unsaturated bond on a Ga atom bonded to three N atoms, close to the interface of SiO2 on GaN(1-100), 0.7 Å into the GaN from interface 1, total charge +1, reaction: Ga-H + H on an anion → bare Ga + H2; DFT (r2SCAN) (remark: one path at one site in one model; the H2 is bound to the site; the end is hardly a minimum; not checked against measurements); FS energy vs. bare neutral DB, H2(g) and a hole at the GaN VB edge -2.22 eV